compound; symmetry; method; remark; formation energy [eV/atom]
TiNbSb; I4mm, tetragonal; r2SCAN; -; -0.38
Ag2MnF6; C2/m; optB86b-vdW; doubtful: it includes the strain energy of another functional's geometry; -1.87
Sr₆IrO; P3̄1m, trigonal; HSE06; -; -0.62
CaAl₂P₂; R3̄m, rhombohedral; PBEsol; -; -0.74